DFT results

## m-HfO2(010) between two Mo(110) contacts (5.6 extra O/nm²), N on O's site (1.7 Å into the monoclinic HfO2(010) from the electrode's outer plane; nearest its centre are N at 0.0 Å, Mo at 1.9 Å and Hf at 2.1 Å) in a stack
PBEsol on r2SCAN geometries results
remark: atoms' shifts narrowly missed their lab check; one small model of the interface
initial-state O 1s core-electron binding energy shift (ΔCEBE) induced by the defect on one atom lying 2.9 Å from its centre, the lower in value of 2 classes at that radius: -0.07 eV
initial-state O 1s core-electron binding energy shift (ΔCEBE) induced by the defect on one atom lying 2.9 Å from its centre, the higher in value of 2 classes at that radius: -0.01 eV
initial-state contribution to the defect-induced Mo 3d binding-energy shift of an atom 3.2 Å from the defect's center: -0.05 eV
initial-state contribution to the defect-induced Mo 3d binding-energy shift of an atom 3.3 Å from the defect's center: 0.03 eV
defect-induced O 1s XPS binding energy shift in the initial-state approximation, averaged over 2 atoms located 3.4 Å from the center of the defect: -0.01 eV
initial-state contribution to the defect-induced Mo 3d binding-energy shift of an atom 3.5 Å from the defect's center: -0.01 eV

## amorphous HfO2 on amorphous SiO2, interstitial O (charge 0; 2.2 Å into the amorphous SiO2 from the interface; nearest its centre are O at 0.0 Å, O at 1.5 Å and Si at 1.7 Å) in a stack
PBEsol on HSE06 geometries results
remark: atoms' shifts narrowly missed their lab check; one small model of the interface
initial-state contribution to the defect-induced O 1s binding-energy shift of an atom 1.5 Å from the defect's center: 1.75 eV
initial-state contribution to the defect-induced Si 2p binding-energy shift of an atom 1.7 Å from the defect's center: -0.20 eV
initial-state contribution to the defect-induced Si 2p binding-energy shift of an atom 2.4 Å from the defect's center: 0.10 eV
initial-state contribution to the defect-induced O 1s binding-energy shift of an atom 2.5 Å from the defect's center: 0.08 eV
defect-induced O 1s XPS binding energy shift in the initial-state approximation, averaged over 2 atoms located 2.6 Å from the center of the defect: 0.01 eV
initial-state contribution to the defect-induced O 1s binding-energy shift of an atom 2.7 Å from the defect's center: 0.12 eV

## HfO2 on Si(001), Si vacancy (charge 0; 0.4 Å into the Si from the interface; nearest its centre are O at 2.0 Å, Si at 2.1 Å and Si at 2.2 Å) in a stack
PBEsol on HSE06 geometries results
remark: atoms' shifts narrowly missed their lab check; one small model of the interface
initial-state contribution to the defect-induced O 1s binding-energy shift of an atom 2.0 Å from the defect's center: -1.38 eV
initial-state contribution to the defect-induced Si 2p binding-energy shift of an atom 2.1 Å from the defect's center: 1.15 eV
initial-state contribution to the defect-induced Si 2p binding-energy shift of an atom 2.2 Å from the defect's center: 0.39 eV
initial-state contribution to the defect-induced O 1s binding-energy shift of an atom 2.4 Å from the defect's center: 0.14 eV
initial-state contribution to the defect-induced Si 2p binding-energy shift of an atom 3.1 Å from the defect's center: -0.30 eV
initial-state contribution to the defect-induced Hf 4f binding-energy shift of an atom 3.4 Å from the defect's center: -0.30 eV

## SiO2/Si0.5Ge0.5(001) strained to Si, Si dangling bond (backed by two Si and one Ge, a model of the Pb1 centre) (charge -1; 0.7 Å into the Si0.5Ge0.5 from the interface; nearest its centre are Si at 0.0 Å, Si at 2.3 Å and Si at 2.3 Å) in a stack
PBEsol on HSE06 geometries results
remark: atoms' shifts narrowly missed their lab check; one small model of the interface; the alloy is an ordered stand-in
initial-state O 1s core-electron binding energy shift (ΔCEBE) induced by the defect on one atom lying 3.3 Å from its centre, the higher in value of 2 classes at that radius: -0.38 eV
initial-state contribution to the defect-induced O 1s binding-energy shift of an atom 3.6 Å from the defect's center: -0.48 eV
initial-state Si 2p core-electron binding energy shift (ΔCEBE) induced by the defect on one atom lying 3.6 Å from its centre, the lower in value of 2 classes at that radius: -0.36 eV
initial-state Si 2p core-electron binding energy shift (ΔCEBE) induced by the defect on one atom lying 3.6 Å from its centre, the higher in value of 2 classes at that radius: -0.26 eV
initial-state contribution to the defect-induced O 1s binding-energy shift of an atom 3.7 Å from the defect's center: -0.33 eV
defect-induced Si 2p XPS binding energy shift in the initial-state approximation, averaged over 2 atoms located 3.9 Å from the center of the defect: -0.38 eV

## Al2O3/4H-SiC(0001), interstitial H (charge -1; 2.8 Å into the amorphous Al2O3 from the interface at the Si face (0001) of 4H-SiC; nearest its centre are H at 0.0 Å, Al at 1.8 Å and Al at 1.8 Å) in a stack
PBEsol on HSE06 geometries results
remark: atoms' shifts narrowly missed their lab check; one small model of the interface; includes a wider rearrangement of the stack; atoms move off their sites
initial-state O 1s core-electron binding energy shift (ΔCEBE) induced by the defect on one atom lying 2.6 Å from its centre, the higher in value of 2 classes at that radius: -0.51 eV
initial-state contribution to the defect-induced O 1s binding-energy shift of an atom 2.7 Å from the defect's center: 1.37 eV
initial-state Al 2p core-electron binding energy shift (ΔCEBE) induced by the defect on one atom lying 3.1 Å from its centre, the lower in value of 2 classes at that radius: -0.93 eV
initial-state Al 2p core-electron binding energy shift (ΔCEBE) induced by the defect on one atom lying 3.1 Å from its centre, the higher in value of 2 classes at that radius: -0.64 eV
initial-state contribution to the defect-induced O 1s binding-energy shift of an atom 3.3 Å from the defect's center: -0.80 eV
initial-state contribution to the defect-induced O 1s binding-energy shift of an atom 3.4 Å from the defect's center: -0.08 eV

## SiO2 on GaN(1-100), O vacancy (charge +2; 5.5 Å into the amorphous SiO2 from the interface; nearest its centre are Si at 2.0 Å, O at 2.4 Å and O at 2.4 Å) in a stack
PBEsol on HSE06 geometries results
remark: atoms' shifts narrowly missed their lab check; one small model of the interface
initial-state contribution to the defect-induced O 1s binding-energy shift of an atom 2.7 Å from the defect's center: 2.81 eV
initial-state contribution to the defect-induced O 1s binding-energy shift of an atom 2.9 Å from the defect's center: 2.26 eV
initial-state contribution to the defect-induced O 1s binding-energy shift of an atom 3.3 Å from the defect's center: 2.10 eV
initial-state contribution to the defect-induced Si 2p binding-energy shift of an atom 3.4 Å from the defect's center: 1.40 eV
initial-state contribution to the defect-induced O 1s binding-energy shift of an atom 3.4 Å from the defect's center: 1.52 eV
initial-state Si 2p core-electron binding energy shift (ΔCEBE) induced by the defect on one atom lying 3.5 Å from its centre, the lower in value of 2 classes at that radius: 1.61 eV

## Si2N2O on Si(001), N vacancy (charge +1; 2.7 Å into the amorphous Si2N2O from the interface; nearest its centre are O at 0.7 Å, Si at 1.9 Å and Si at 1.9 Å) in a stack
PBEsol on HSE06 geometries results
remark: atoms' shifts narrowly missed their lab check; one small model of the interface; atoms move off their sites
initial-state contribution to the defect-induced O 1s binding-energy shift of an atom 0.7 Å from the defect's center: 2.28 eV
initial-state Si 2p core-electron binding energy shift (ΔCEBE) induced by the defect on one atom lying 1.9 Å from its centre, the lower in value of 2 classes at that radius: 1.18 eV
initial-state Si 2p core-electron binding energy shift (ΔCEBE) induced by the defect on one atom lying 1.9 Å from its centre, the higher in value of 2 classes at that radius: 1.27 eV
initial-state contribution to the defect-induced Si 2p binding-energy shift of an atom 2.3 Å from the defect's center: 1.15 eV
initial-state N 1s core-electron binding energy shift (ΔCEBE) induced by the defect on one atom lying 2.6 Å from its centre, the lower in value of 2 classes at that radius: 0.75 eV
initial-state N 1s core-electron binding energy shift (ΔCEBE) induced by the defect on one atom lying 2.6 Å from its centre, the higher in value of 2 classes at that radius: 0.99 eV

## amorphous HfO2 film on amorphous InGaZn4O7, O vacancy with added 2 H (charge +4; 0.5 Å into the amorphous InGaZn4O7 from the interface; nearest its centre are H at 0.6 Å, O at 1.0 Å and H at 1.5 Å) in a stack
PBEsol on HSE06 geometries results
remark: atoms' shifts narrowly missed their lab check; one small model of the interface; includes a wider rearrangement of the stack; an unsure alignment; atoms move off their sites; the passivant doesn't stay bonded at the defect; the defect has rebonded away from its first site
initial-state contribution to the defect-induced O 1s binding-energy shift of an atom 1.0 Å from the defect's center: 1.41 eV
initial-state O 1s core-electron binding energy shift (ΔCEBE) induced by the defect on one atom lying 2.1 Å from its centre, the lower in value of 2 classes at that radius: 0.58 eV
initial-state O 1s core-electron binding energy shift (ΔCEBE) induced by the defect on one atom lying 2.1 Å from its centre, the higher in value of 2 classes at that radius: 1.68 eV
initial-state contribution to the defect-induced Zn 2p binding-energy shift of an atom 2.2 Å from the defect's center: 0.70 eV
initial-state contribution to the defect-induced O 1s binding-energy shift of an atom 2.3 Å from the defect's center: 0.22 eV
initial-state contribution to the defect-induced Hf 4f binding-energy shift of an atom 2.4 Å from the defect's center: 0.62 eV

## Hf0.5Zr0.5O2/SiO2 on Si(001), O vacancy (charge +2; 2.3 Å into the amorphous SiO2 from the SiO2/Hf0.5Zr0.5O2 interface nearest the channel's lower face; nearest its centre are O at 2.6 Å, Si at 2.9 Å and O at 3.0 Å) in a stack
PBEsol on HSE06 geometries results
remark: atoms' shifts narrowly missed their lab check; one small model of the interface; includes a wider rearrangement of the stack; atoms move off their sites
initial-state contribution to the defect-induced O 1s binding-energy shift of an atom 2.6 Å from the defect's center: 0.67 eV
initial-state contribution to the defect-induced Si 2p binding-energy shift of an atom 2.9 Å from the defect's center: 0.69 eV
initial-state O 1s core-electron binding energy shift (ΔCEBE) induced by the defect on one atom lying 3.0 Å from its centre, the lower in value of 2 classes at that radius: -0.19 eV
initial-state O 1s core-electron binding energy shift (ΔCEBE) induced by the defect on one atom lying 3.0 Å from its centre, the higher in value of 2 classes at that radius: 0.57 eV
initial-state contribution to the defect-induced O 1s binding-energy shift of an atom 3.1 Å from the defect's center: -0.16 eV
initial-state contribution to the defect-induced O 1s binding-energy shift of an atom 3.2 Å from the defect's center: 0.21 eV

## SiO2/4H-SiC(1-100), interstitial H (charge -1; 1.2 Å into the amorphous SiO2 from the interface; nearest its centre are H at 0.0 Å, O at 1.0 Å and O at 1.5 Å) in a stack
PBEsol on HSE06 geometries results
remark: atoms' shifts narrowly missed their lab check; one small model of the interface; its carriers may lie in a trap of the stack's own; atoms move off their sites; the H stays a proton, with its electrons on the stack's own atoms
initial-state O 1s core-electron binding energy shift (ΔCEBE) induced by the defect on one atom lying 3.1 Å from its centre, the lower in value of 2 classes at that radius: -0.69 eV
initial-state O 1s core-electron binding energy shift (ΔCEBE) induced by the defect on one atom lying 3.1 Å from its centre, the higher in value of 2 classes at that radius: -0.32 eV
initial-state contribution to the defect-induced O 1s binding-energy shift of an atom 3.3 Å from the defect's center: -0.93 eV
initial-state contribution to the defect-induced Si 2p binding-energy shift of an atom 3.5 Å from the defect's center: -0.35 eV

## amorphous Al2O3 film on amorphous InGaZn4O7, Zn on Al's site (charge -1; 5.2 Å into the amorphous Al2O3 from the interface; nearest its centre are Zn at 0.0 Å, O at 1.9 Å and O at 1.9 Å) in a stack
PBEsol on HSE06 geometries results
remark: atoms' shifts narrowly missed their lab check; one small model of the interface
initial-state O 1s core-electron binding energy shift (ΔCEBE) induced by the defect on one atom lying 3.5 Å from its centre, the lower in value of 2 classes at that radius: -0.38 eV
initial-state O 1s core-electron binding energy shift (ΔCEBE) induced by the defect on one atom lying 3.5 Å from its centre, the higher in value of 2 classes at that radius: -0.26 eV

## SiO2-covered Si3N4, O vacancy (charge +2; 5.1 Å into the amorphous SiO2 from the interface; nearest its centre are O at 2.2 Å, O at 2.4 Å and Si at 2.5 Å) in a stack
PBEsol on HSE06 geometries results
remark: atoms' shifts narrowly missed their lab check; one small model of the interface
initial-state contribution to the defect-induced O 1s binding-energy shift of an atom 2.2 Å from the defect's center: 1.91 eV
initial-state contribution to the defect-induced O 1s binding-energy shift of an atom 2.4 Å from the defect's center: 1.26 eV
initial-state contribution to the defect-induced Si 2p binding-energy shift of an atom 2.5 Å from the defect's center: 2.41 eV
initial-state contribution to the defect-induced O 1s binding-energy shift of an atom 2.7 Å from the defect's center: 2.05 eV
initial-state contribution to the defect-induced O 1s binding-energy shift of an atom 2.8 Å from the defect's center: 1.12 eV
initial-state contribution to the defect-induced Si 2p binding-energy shift of an atom 2.8 Å from the defect's center: 1.14 eV